Calculated properties

At the HSE06 under pressure (with r2SCAN+rVV10's cells and pressures) level, InBa2SbSe5 (Cmc21, No. 36) shows a least direct HSE06 gap's slope with the logarithm of the volume of -0.49 eV. According to HSE06 under pressure (with r2SCAN's cells and pressures), Sn5N2Se10 (I-4, No. 82) has a least direct HSE06 gap's slope with the logarithm of the volume of 1.25 eV.